First-principles data

Within r²SCAN's bands fitted to HSE06's (with spin-orbit coupling), tungsten disilicide (WSi2) [No. 70] is found to have an Eg used (HSE06+SOC, < 0 for band overlap) of -0.29 eV.
Nb9AuIn [R3m] was studied in GGA-PBEsol, where its volume per atom equals 17.7 Å^3/atom.
Within HSE06, palladium dioxide (PdO2) [No. 60] is found to have a computed band-gap energy of 1.49 eV.
Zn2Sc3SbS8 [R-3m] was studied in HSE06, where its net magnetization equals 0.00 Bohr magnetons per atom.
zinc germanium nitride (ZnGeN2) [No. 115] was studied in DD-RSH-CAM with spin-orbit coupling, where its offset of the lowest direct gap above the band gap calculated with DD-RSH-CAM equals 0.00 eV.
Ca4Ti3O10 [No. 61] was studied in DD-r²SCANH, where its computed band-gap energy equals 4.61 eV.
Within Boltzmann equation in the hybrid HSE06, stannite copper zinc germanium sulfide (temperature: 300) is found to have a mean phonon thermal conductivity at 300 K from Boltzmann transport with the HSE06 hybrid functional of 8.08 W/mK, a lowest directional lattice thermal conductivity at 300 K from the Boltzmann transport equation with HSE06 of 7.40 W/mK, a max-to-min anisotropy ratio of the phonon thermal conductivity at 300 K from HSE06 BTE calculations of 1.14, a mean frequency-normalised phonon linewidth at 300 K from HSE06 Boltzmann transport of 2.93 % and a coherence (tunnelling) conductivity normalised to total κL at 300 K (HSE06 + BTE) of 1.98 %.
Within HSE06, Li2HfWN4 [No. 7] is found to have a computed band-gap energy of 2.79 eV.